DFT results

r2SCAN, initial state alone gives Ga3PSe3 (Pmn21) (element: Se) a mean initial-state estimate of the Se 3d5/2 binding energy of 53.52 eV and a range of the initial-state estimates of Se 3d5/2 over the sites of 0.98 eV.